Calculated properties

Within r2SCAN meta-GGA, Sc4YBN6 [P3m1, trigonal] is found to have a density of 3.648 g/cm³, a mean distance to the nearest neighbour of 1.983 Å, a lattice constant a of 3.519 Å, a lattice constant c of 15.43 Å and a mean distance from the Y site to its 4 nearest neighbours of 2.210 Å.

Hf4VTa5Si6 [P3] was studied in DFT (PBEsol), where its density equals 11.68 g/cm³, its mean distance to the nearest neighbour equals 2.609 Å, its lattice constant a equals 7.606 Å, its lattice constant c equals 5.216 Å and its mean distance from the V site to its 8 nearest neighbours equals 2.619 Å.

Within DFT (PBE), La2Au2GePb [P3m1, trigonal] is found to have a density of 10.20 g/cm³, a mean distance to the nearest neighbour of 2.942 Å, a lattice constant a of 4.757 Å, a lattice constant c of 7.909 Å and a mean distance from the Pb site to its 3 nearest neighbours of 2.857 Å.

Within DFT (PBEsol), YInTeSe [R3m, rhombohedral] is found to have a density of 5.792 g/cm³, a mean distance to the nearest neighbour of 3.003 Å, a lattice constant a of 4.183 Å, a lattice constant c of 23.29 Å and a mean distance from the In site to its 3 nearest neighbours of 3.258 Å.

Co4PtGe [P-6m2] was studied in DFT (PBEsol), where its density equals 11.62 g/cm³, its mean distance to the nearest neighbour equals 2.386 Å, its lattice constant a equals 4.072 Å, its lattice constant c equals 5.012 Å and its mean distance from the Pt site to its 11 nearest neighbours equals 2.543 Å.

As measured, Cu3Sn (phase not stated) at ambient pressure has a density of 8.9 g/cm³ (298 K). Within DFT (PBE), Cu3Sn [P63/mmc, hexagonal] (P = 3 GPa) is found to have a density of 8.991 g/cm³, a mean distance to the nearest neighbour of 2.630 Å and a shortest distance from Sn to another atom of 2.736 Å.

Within r2SCAN+D3(BJ), HgGaSSe [P-6m2, hexagonal] is found to have a density of 5.947 g/cm³, a mean distance to the nearest neighbour of 2.450 Å, a lattice constant a of 4.058 Å, a lattice constant c of 14.94 Å and a mean distance from the Hg site to its 4 nearest neighbours of 2.591 Å.

Within DFT (PBEsol), Co2ZrPt2 [I4/mmm, tetragonal] is found to have a density of 12.97 g/cm³, a mean distance to the nearest neighbour of 2.556 Å, a lattice constant a of 3.463 Å, a lattice constant c of 12.79 Å and a mean distance from the Pt site to its 5 nearest neighbours of 2.570 Å.

As measured, unstrained RuSi (β, B2, Pm-3m) has a density of 8.5 g/cm³. Within DFT (PBE), CsCl-type RuSi [Pm-3m] (-1% biaxial strain in the (001) plane) is found to have a density of 8.603 g/cm³, a mean distance to the nearest neighbour of 2.530 Å, a shortest distance from Si to its first shell of neighbours of 2.530 Å, a longest distance from Si to its first shell of neighbours of 2.530 Å and a strain normal to the (001) plane of 0.560 %.

Within DFT (PBEsol), Sn2MnO4 [Fmmm, orthorhombic] is found to have a density of 6.807 g/cm³, a mean distance to the nearest neighbour of 2.052 Å, a lattice constant a of 5.273 Å, a lattice constant b of 5.281 Å, a lattice constant c of 12.48 Å and a mean distance from the Sn site to its 9 nearest neighbours of 2.615 Å.

TaPdGe [P4/nmm, tetragonal] was studied in r2SCAN meta-GGA, where its density equals 11.81 g/cm³, its mean distance to the nearest neighbour equals 2.618 Å, its lattice constant a equals 3.874 Å, its lattice constant c equals 6.742 Å and its mean distance from the Ta site to its 12 nearest neighbours equals 2.814 Å.

WFe [Cmmm] was studied in DFT (PBEsol), where its density equals 14.84 g/cm³, its mean distance to the nearest neighbour equals 2.579 Å, its lattice constant a equals 3.136 Å, its lattice constant b equals 4.178 Å, its lattice constant c equals 4.096 Å and its mean distance from the W site to its 14 nearest neighbours equals 2.767 Å.

Sr2Ca2As2O [Imm2] was studied in DFT (PBEsol), where its density equals 4.079 g/cm³, its mean distance to the nearest neighbour equals 2.627 Å, its lattice constant a equals 4.589 Å, its lattice constant b equals 4.706 Å, its lattice constant c equals 15.88 Å and its mean distance from the As site to its 9 nearest neighbours equals 3.232 Å.

Within PBE+D3(BJ), Zr2SSe3 [P-3m1, trigonal] (P-3m1 configuration, 12% heteroatomic pairs) is found to have a density of 5.268 g/cm³, a mean distance to the nearest neighbour of 2.654 Å, a lattice constant a of 3.713 Å and a lattice constant c of 23.83 Å.

Within DFT (PBE), HfTaN2 [P4/nmm, tetragonal] is found to have a density of 14.29 g/cm³, a mean distance to the nearest neighbour of 2.207 Å, a lattice constant a of 3.166 Å, a lattice constant c of 8.985 Å and a mean distance from the Ta site to its 6 nearest neighbours of 2.239 Å.

Measurements on ZrSe2 (P-3m1) find a density of 5.47 g/cm³. ZrSe2 [P63/mmc] was studied in r2SCAN+D3(BJ), where its density equals 5.388 g/cm³, its mean distance to the nearest neighbour equals 2.709 Å, its lattice constant a equals 3.692 Å, its lattice constant c equals 13.01 Å and its shortest distance from Zr to another atom equals 2.709 Å.